[r2SCAN] YAlO3 in Imma, #74: elastic tensor component C44 = 128 GPa, elastic tensor component C55 = 93.0 GPa, elastic tensor component C66 = 64.4 GPa
[r2SCAN+rVV10] Y6BiAs5 in C2/m, #12: elastic tensor component C46 = 19.4 GPa
[r2SCAN+rVV10] NaBr·2H2O in P2_1/c, #14: elastic tensor component C11 = 26.8 GPa, elastic tensor component C12 = 13.6 GPa, elastic tensor component C13 = 15.8 GPa, elastic tensor component C22 = 33.3 GPa, elastic tensor component C23 = 17.0 GPa, elastic tensor component C33 = 30.7 GPa
[r2SCAN] RbAu(SeO4)2 in C2/m, #12: elastic tensor component C11 = 31.5 GPa, elastic tensor component C12 = 17.1 GPa, elastic tensor component C13 = 10.4 GPa, elastic tensor component C22 = 131 GPa, elastic tensor component C23 = 11.2 GPa, elastic tensor component C33 = 35.0 GPa
[r2SCAN] Y2IrPtAl4 in Amm2, #38: elastic tensor component C44 = 39.7 GPa, elastic tensor component C55 = 60.4 GPa, elastic tensor component C66 = 93.9 GPa
[r2SCAN] Y3Mg3PdGe2 in P-62m, #189: elastic tensor component C11 = 133 GPa, elastic tensor component C12 = 34.5 GPa, elastic tensor component C13 = 55.2 GPa, elastic tensor component C33 = 127 GPa, elastic tensor component C44 = 71.3 GPa
[r2SCAN] YPd6Cu in P4/mmm, #123: elastic tensor component C11 = 181 GPa, elastic tensor component C12 = 134 GPa, elastic tensor component C13 = 140 GPa, elastic tensor component C33 = 185 GPa, elastic tensor component C44 = 72.4 GPa, elastic tensor component C66 = 60.8 GPa
[r2SCAN] Heusler ScNi2Sn: elastic tensor component C11 = 192 GPa, elastic tensor component C12 = 117 GPa, elastic tensor component C44 = 79.6 GPa
[r2SCAN] KPF6 in R-3: elastic tensor component C11 = 40.1 GPa, elastic tensor component C12 = 13.3 GPa, elastic tensor component C13 = 10.3 GPa, elastic tensor component C33 = 48.3 GPa, elastic tensor component C44 = 8.4 GPa, elastic tensor component C14 = 3.6 GPa
[r2SCAN] AgTiF6 in P-1, #2: elastic tensor component C44 = 24.5 GPa, elastic tensor component C55 = 27.9 GPa, elastic tensor component C66 = 16.5 GPa, elastic tensor component C14 = 13.0 GPa, elastic tensor component C15 = 6.8 GPa, elastic tensor component C16 = -3.4 GPa
[r2SCAN] TiMo8 in C2/m: elastic tensor component C46 = 31.1 GPa
[r2SCAN] Cu2Si in P-62m, #189: elastic tensor component C11 = 254 GPa, elastic tensor component C12 = 127 GPa, elastic tensor component C13 = 96.8 GPa, elastic tensor component C33 = 221 GPa, elastic tensor component C44 = 21.9 GPa
[r2SCAN+rVV10] BiB4O6(OH)3 in P-1: elastic tensor component C11 = 128 GPa, elastic tensor component C12 = 29.6 GPa, elastic tensor component C13 = 23.5 GPa, elastic tensor component C22 = 82.6 GPa, elastic tensor component C23 = 32.8 GPa, elastic tensor component C33 = 84.6 GPa
[r2SCAN] V4SiC3 in P6_3/mmc, #194: elastic tensor component C11 = 439 GPa, elastic tensor component C12 = 162 GPa, elastic tensor component C13 = 166 GPa, elastic tensor component C33 = 414 GPa, elastic tensor component C44 = 188 GPa
[r2SCAN] Nb5VRh2 in P-4m2, #115: elastic tensor component C11 = 399 GPa, elastic tensor component C12 = 119 GPa, elastic tensor component C13 = 116 GPa, elastic tensor component C33 = 385 GPa, elastic tensor component C44 = 70.2 GPa, elastic tensor component C66 = 70.4 GPa
[r2SCAN+U] Ca2VO4 in Pbam: elastic tensor component C44 = 102 GPa, elastic tensor component C55 = 62.0 GPa, elastic tensor component C66 = 92.2 GPa